Computed values

tetragonal BaPb3Br4F4 (P4mm, no. 99) was studied in r²SCAN, where its energy above hull equals 12 meV/atom, its cohesive energy equals 3.85 eV/atom, its density equals 6.91 g/cm³ and its formation energy with spin-orbit coupling equals -2.154 eV/atom.